r²SCAN run on Ti₂W₃ (R-3m) finished: volume per atom = 15.9 Å³/atom
r²SCAN+rVV10 run on C₉H₁₂OS₅ (P-1) finished: mean Bader basin volume V_Bader of C = 8.8 Å^3, mean Bader basin volume V_Bader of H = 6.1 Å^3, mean Bader basin volume V_Bader of O = 13.4 Å^3, mean Bader basin volume V_Bader of S = 25.5 Å^3
r²SCAN run on MgGaAl2 (P4/mmm) finished: Im ε_inter at ħω = 3 eV = 8.5, Im ε_inter at ħω = 5 eV = 1.6
r²SCAN+rVV10 run on Na₂PbBiBr₈ (P2/m) finished: volume per atom = 32.3 Å³/atom
r²SCAN+rVV10 run on WO(SO₄)₂ (P2₁/c) finished: W 5d orbital occupancy per atom = 3.2, normalized first moment of the occupied W 5d projected density of states about the VBM = -4.40 eV, S 3p orbital occupancy per atom = 1.2, normalized first moment of the occupied S 3p projected density of states about the VBM = -6.17 eV, O 2p orbital occupancy per atom = 4.7, normalized first moment of the occupied O 2p projected density of states about the VBM = -2.96 eV
r²SCAN run on CoIrGaAl (P4mm) finished: EFG V_zz (Co) = -0.72 ×10²¹ V/m², EFG asymmetry parameter η at the Co site = 0.00, magnitude of e²qQ/h at the Co site = 7.27 MHz, highest-frequency Co NQR line = 1.56 MHz, EFG V_zz (Ga) = -1.04 ×10²¹ V/m², EFG asymmetry parameter η at the Ga site = 0.00
r²SCAN run on Eu5(BO3)3F (Pnma) finished: ΔE to next VB (same spin) = 0.00 eV
r²SCAN+rVV10 run on C9H14O5 (P21) finished: m*_DOS (electrons) = 18 mₑ, N_C (300 K) = 1.9e+21 per cm³, energy separation between the two lowest conduction bands = 0.00 eV, valence-band hole effective mass = 28 mₑ, hole density-of-states effective mass = 18 mₑ, effective DOS N_v (T = 300 K) = 2e+21 per cm³
r²SCAN run on Mg₅Ag₄Ge (P4/mmm) finished: Ag 4d projected DOS at the Fermi level (states/eV per Ag atom) = 0.025, Ge 4s projected DOS at the Fermi level (states/eV per Ge atom) = 0.052, Ge 4p projected DOS at the Fermi level (states/eV per Ge atom) = 0.42
r²SCAN+rVV10 shifted to the HSE06 gap run on KTl2NpBr8 (C2/m) finished: calculated energy difference ΔE (absorption onset minus band gap) = 0.71 eV, direct absorption edge (α = 10 μm⁻¹) = 1.77 eV, direct-transition absorption coefficient α(589 nm) = 4.0 per μm, η_max of an ideal 0.5 μm thick solar cell (direct transitions only) = 10.2 %
r²SCAN run on BaMg2Sn2 (P4/nmm) finished: minimum magnesium–tin bond distance d_min = 2.81 Å, minimum barium–magnesium bond distance d_min = 3.73 Å
r²SCAN run on Ca₂Ni₄Sb₃As (P-4m2) finished: real permittivity ε′ at 633 nm = -3.2, ε_2 at 633 nm = 8.6